Computed values

crystal  space group  system  method  result  experimental value
ThSi  P63/mmc  NiAs-type input structure  r2SCAN  density 7.575 g/cm3; avg. NN distance r_NN 3.058 Å; lattice constant a 4.222 Å; unit-cell parameter c 7.387 Å; shortest distance between thorium and a neighbouring atom 3.058 Å  ThSi (FeB type, Pnma): density 9.08 g/cm³ (x-ray)
Ba3ZrTi2O9  P4/mmm  -  PBEsol  computed bandgap energy 1.79 eV  -
VNbO4  P-421m  -  PBEsol  mean density of states in a window of roughly ±0.4 eV centred on E_F 0.401 states/eV per atom; spin polarization around the Fermi energy 86.34 %; largest on-site spin moment 1.359 μ_B  -
ordered Mg0.5Zn0.5O  Cm  under biaxial strain of -1.5% in the (001) plane  LDA  strain energy per atom 2.984 meV per atom; mean in-plane stress σ_∥ (positive = tensile) -2.791 GPa  -
AgTaP2  R-3m  under 10 GPa  PBE  volume 16.0 Å3/atom  -
La2LuAlO6  C2/m  -  r2SCAN+rVV10  conduction-band effective mass 1.04 m₀  -
Cs6CdZnCl10  I-42m  -  PET-OMat-S (machine-learned potential)  enthalpy of formation -1.90 eV per atom  -
ZrSn2HfO8  I-4  -  SevenNet-0 (machine-learned potential)  volume 11.8 Å3/atom  -